First-principles data

trigonal Sn2CuAu [P-3m1], uniaxial strain ε = +3% along [1-100] by PBEsol → volume per atom 20 A^3/atom
cubic Lu4As3P [Pm-3m] by PBEsol (remark: doubtful) → Hill-averaged shear modulus GH 65.84 GPa, VRH-averaged elastic modulus E 158.7 GPa, C11 226.1 GPa, C12 21.50 GPa, C44 48.65 GPa, ν (Hill average) 0.205